Simulation summary

crystal  case  functional  remark  result
amorphous InZnO_x (In/Zn = 1/1)  Zn atom (bonded to 4 O; 2.87 Å from the defect) at an O vacancy (charge +2; the missing O was bonded to 2 In and 1 Zn; nearest metals In at 2.1 Å, Zn at 2.2 Å, In at 2.3 Å, Zn at 2.9 Å and In at 2.9 Å)  HSE06 on r2SCAN geometries  such values missed their lab check; a learned potential made the glass  quadrupole coupling C_Q of ⁶⁷Zn 17.9 MHz
In-Ga-Zn oxide (amorphous, 1:3:6 metal atomic ratio)  Zn atom (bonded to 4 O; 3.67 Å from the defect) at an O vacancy holding two H (charge +2; as one H on metal and a hydroxyl; the missing O was bonded to 1 Ga and 3 Zn; nearest metals Ga at 1.8 Å, Zn at 2.1 Å, Zn at 2.3 Å, Zn at 2.8 Å and Zn at 3.3 Å)  HSE06 on r2SCAN geometries  such values missed their lab check; a learned potential made the glass; the structure isn't a minimum in HSE06  quadrupole coupling C_Q of ⁶⁷Zn 17.4 MHz
amorphous GaZnO_x (Ga/Zn = 2/1)  Zn atom (bonded to 4 O; to 3 O without the defect; 3.26 Å from the defect) at an O vacancy (charge 0; the missing O was bonded to 1 Ga and 2 Zn; nearest metals Zn at 1.3 Å, Ga at 1.8 Å, Zn at 2.8 Å, Ga at 3.0 Å and Zn at 3.1 Å)  LAK on r2SCAN geometries  such values missed their lab check; a learned potential made the glass; includes a lasting rearrangement of the glass  quadrupole coupling C_Q of ⁶⁷Zn 19.0 MHz
amorphous InGaZnO4 of low density (5.24 g/cm³)  Zn atom (bonded to 3 O and 1 H; to 4 O without the defect; 1.91 Å from the defect) at an O vacancy holding two H (charge 0; as two H on metals; the missing O was bonded to 2 Ga and 1 Zn; nearest metals Ga at 1.9 Å, Zn at 2.1 Å, Ga at 2.2 Å, In at 3.4 Å and Ga at 3.7 Å)  LAK on r2SCAN geometries  such values missed their lab check; a learned potential made the glass  quadrupole coupling C_Q of ⁶⁷Zn 34.7 MHz
amorphous InZnO_x (In/Zn = 1/5)  Zn atom (bonded to 5 O; 2.63 Å from the defect) at interstitial H (charge -1; as a hydroxyl; nearest metals Zn at 2.4 Å, Zn at 2.5 Å, Zn at 2.5 Å, Zn at 2.5 Å and Zn at 2.6 Å)  HSE06 on r2SCAN geometries  such values missed their lab check; a learned potential made the glass; it may ionize in a larger cell; metals trap two of the electrons, and in HSE06 such forms are almost never as stable as charge +1  quadrupole coupling C_Q of ⁶⁷Zn 13.9 MHz
In-Ga-Zn oxide (amorphous, 1:3:2 metal atomic ratio)  Zn atom (bonded to 5 O at 2.01 to 2.25 Å), defect-free, quenched sample 4  r2SCAN with semicore states  such values missed their lab check; a learned potential made the glass; the sign means little, as η is near 1  quadrupole coupling C_Q of ⁶⁷Zn 20.7 MHz
amorphous InZnO_x (In/Zn = 1/3)  Zn atom (bonded to 4 O; 3.68 Å from the defect) at an O vacancy holding one H (charge +1; as H on metal; the missing O was bonded to 1 In and 3 Zn; nearest metals Zn at 1.7 Å, In at 2.1 Å, Zn at 2.2 Å, Zn at 2.5 Å and Zn at 3.1 Å)  HSE06 on r2SCAN geometries  such values missed their lab check; a learned potential made the glass  quadrupole coupling C_Q of ⁶⁷Zn -14.8 MHz
amorphous InZnO_x (In/Zn = 1/2)  Zn atom (bonded to 4 O; 3.50 Å from the defect) at an O vacancy holding one H (charge +1; as H on metal; the missing O was bonded to 4 In; nearest metals In at 1.9 Å, In at 2.2 Å, In at 2.5 Å, Zn at 2.9 Å and In at 2.9 Å)  LAK on r2SCAN geometries  such values missed their lab check; a learned potential made the glass  quadrupole coupling C_Q of ⁶⁷Zn -15.2 MHz
amorphous In-Ga-Zn oxide (In:Ga:Zn = 1:1:4)  Zn atom (bonded to 4 O; 3.20 Å from the defect) at an O vacancy (charge +2; the missing O was bonded to 2 In, 1 Ga and 1 Zn; nearest metals In at 1.9 Å, Zn at 2.0 Å, Ga at 2.4 Å, In at 2.6 Å and Zn at 3.2 Å)  HSE06 on r2SCAN geometries  such values missed their lab check; a learned potential made the glass  quadrupole coupling C_Q of ⁶⁷Zn 31.5 MHz
In-Ga-Zn oxide (amorphous, 2:1:2 metal atomic ratio)  Zn atom (bonded to 4 O; to 5 O without the defect; 2.30 Å from the defect) at an O vacancy holding two H (charge +2; as one H on metal and a hydroxyl; the missing O was bonded to 3 In and 1 Ga; nearest metals Ga at 1.8 Å, In at 2.3 Å, In at 2.5 Å, In at 2.5 Å and Ga at 3.6 Å)  HSE06 on r2SCAN geometries  such values missed their lab check; a learned potential made the glass  quadrupole coupling C_Q of ⁶⁷Zn -12.1 MHz
amorphous GaZnO_x (Ga/Zn = 1/5)  Zn atom (bonded to 3 O; to 4 O without the defect; 3.90 Å from the defect) at an O vacancy holding one H (charge -1; as H on metal; the missing O was bonded to 4 Zn; nearest metals Zn at 1.8 Å, Zn at 1.8 Å, Zn at 2.2 Å, Zn at 2.7 Å and Zn at 3.3 Å)  LAK on r2SCAN geometries  such values missed their lab check; a learned potential made the glass; metals trap two of the electrons, and in HSE06 such forms are almost never as stable as charge +1  quadrupole coupling C_Q of ⁶⁷Zn 7.6 MHz
In-Ga-Zn oxide (amorphous, 2:1:1 metal atomic ratio)  Zn atom (neighbours O at 1.92, 1.93, 2.01 and 2.02 Å; nearest metal Zn at 2.83 Å; 2.23 Å from the defect) at interstitial H (charge +1; as a hydroxyl; nearest metals Zn at 2.2 Å, Ga at 2.4 Å, Zn at 2.4 Å, In at 2.6 Å and In at 2.8 Å)  LAK on r2SCAN geometries  such values missed their lab check; a learned potential made the glass  quadrupole coupling C_Q of ⁶⁷Zn 15.6 MHz; field-gradient asymmetry η 0.59
amorphous GaZnO_x (Ga/Zn = 1/2)  Zn atom (bonded to 4 O; 2.35 Å from the defect) at an O vacancy holding one H (charge -1; as H on metal; the missing O was bonded to 4 Zn; nearest metals Zn at 1.6 Å, Zn at 1.8 Å, Zn at 1.9 Å, Zn at 2.1 Å and Zn at 2.9 Å)  r²SCAN  such values missed their lab check; a learned potential made the glass; it may ionize in a larger cell; metals trap two of the electrons, and in HSE06 such forms are almost never as stable as charge +1  quadrupole coupling C_Q of ⁶⁷Zn 29.5 MHz; field-gradient asymmetry η 0.19
amorphous InZnO_x (In/Zn = 5/1)  Zn atom (bonded to 4 O; 3.99 Å from the defect) at an O vacancy (charge +2; the missing O was bonded to 4 In; nearest metals In at 2.1 Å, In at 2.2 Å, In at 2.4 Å, In at 2.8 Å and In at 3.6 Å)  r²SCAN  such values missed their lab check; a learned potential made the glass  quadrupole coupling C_Q of ⁶⁷Zn -17.7 MHz; field-gradient asymmetry η 0.09
amorphous In-Ga-Zn oxide (In:Ga:Zn = 1:1:2)  Zn atom (bonded to 5 O; 3.01 Å from the defect) at interstitial H (charge -1; as H on metal; nearest metals Zn at 1.7 Å, Zn at 1.7 Å, Zn at 2.7 Å, In at 2.9 Å and Zn at 3.0 Å)  r²SCAN  such values missed their lab check; a learned potential made the glass; usually not the lowest form at this charge  quadrupole coupling C_Q of ⁶⁷Zn 10.2 MHz; field-gradient asymmetry η 0.81
In-Ga-Zn oxide (amorphous, 1:2:1 metal atomic ratio)  Zn atom (bonded to 4 O; to 5 O without the defect; 2.11 Å from the defect) at an O vacancy (charge 0; the missing O was bonded to 2 Ga and 1 Zn; nearest metals Ga at 1.5 Å, Ga at 1.6 Å, Zn at 2.1 Å, Zn at 3.4 Å and Ga at 3.5 Å)  r²SCAN  such values missed their lab check; a learned potential made the glass  quadrupole coupling C_Q of ⁶⁷Zn -25.3 MHz; field-gradient asymmetry η 0.23
amorphous In-Ga-Zn oxide (In:Ga:Zn = 4:2:3)  Zn atom (bonded to 4 O at 1.91 to 2.00 Å), defect-free, quenched sample 4  r2SCAN with semicore states  such values missed their lab check; a learned potential made the glass  quadrupole coupling C_Q of ⁶⁷Zn -17.3 MHz
In-Ga-Zn oxide (amorphous, 5:1:6 metal atomic ratio)  Zn atom (bonded to 4 O; 2.84 Å from the defect) at interstitial H (charge -1; as a hydroxyl; nearest metals In at 2.6 Å, In at 2.7 Å, In at 2.7 Å, Zn at 2.8 Å and Ga at 2.9 Å)  r²SCAN  such values missed their lab check; a learned potential made the glass; metals trap two of the electrons, and in HSE06 such forms are almost never as stable as charge +1; includes a lasting rearrangement of the glass; the sign means little, as η is near 1  quadrupole coupling C_Q of ⁶⁷Zn 18.1 MHz; field-gradient asymmetry η 0.95
In-Ga-Zn oxide (amorphous, 1:4:1 metal atomic ratio)  Zn atom (bonded to 5 O; 2.40 Å from the defect) at an O vacancy holding one H (charge -1; as H on metal; the missing O was bonded to 3 Ga; nearest metals Ga at 1.8 Å, Ga at 2.0 Å, Ga at 2.3 Å, In at 2.8 Å and Ga at 2.9 Å)  HSE06 on r2SCAN geometries  such values missed their lab check; a learned potential made the glass; metals trap two of the electrons, and in HSE06 such forms are almost never as stable as charge +1; includes a lasting rearrangement of the glass  quadrupole coupling C_Q of ⁶⁷Zn 14.3 MHz
amorphous In-Zn oxide (In:Zn = 2:1)  Zn atom (bonded to 4 O at 1.91 to 1.98 Å), defect-free, quenched sample 2  HSE06 on r2SCAN geometries  such values missed their lab check; a learned potential made the glass  quadrupole coupling C_Q of ⁶⁷Zn 13.0 MHz
In-Ga-Zn oxide (amorphous, 3:1:2 metal atomic ratio)  Zn atom (bonded to 4 O at 1.90 to 2.05 Å) (the lower in coupling of 2 such), defect-free, quenched sample 4  LAK on r2SCAN geometries  such values missed their lab check; a learned potential made the glass; the sign means little, as η is near 1  quadrupole coupling C_Q of ⁶⁷Zn -19.3 MHz
In-Ga-Zn oxide (amorphous, 5:1:3 metal atomic ratio)  Zn atom (bonded to 5 O; 3.92 Å from the defect) at an O vacancy (charge 0; the missing O was bonded to 1 Ga and 2 Zn; nearest metals Ga at 1.6 Å, Zn at 1.7 Å, Zn at 1.8 Å, In at 3.0 Å and Ga at 3.4 Å)  LAK on r2SCAN geometries  such values missed their lab check; a learned potential made the glass  quadrupole coupling C_Q of ⁶⁷Zn 19.0 MHz
amorphous GaZnO_x (Ga/Zn = 1/1)  Zn atom (bonded to 4 O at 1.92 to 2.32 Å), defect-free, quenched sample 2  r²SCAN  such values missed their lab check; a learned potential made the glass  quadrupole coupling C_Q of ⁶⁷Zn 37.6 MHz; field-gradient asymmetry η 0.51